Simulation summary

LAK run on Rh5B4 (space group P6_3/mmc), under 4 GPa finished: mean density of states in a window of roughly ±0.4 eV centred on EF = 0.301 states/eV per atom